Simulation summary

a slab model of the orthorhombic Pca21 Hf$_{0.5}$Zr$_{0.5}$O$_{2}$ (100) surface (free-standing, 6 cation layers) (polarization parallel to c, Hf–Zr alternating plane stacking, 1 by 2 cell, uncovered surfaces, 2 Sm for Hf with 1 O vacancy per 51 Å² of cell area, dopants mid-slab) was studied in one-shot HSE06 on r2SCAN+rVV10 orbitals and geometries (remark: not checked against measurements; the doped film is only metastable; includes a rearrangement of a face), where its solution energy (taking up bixbyite Sm2O3 and giving off monoclinic HfO2) equals 0.687 eV per Sm.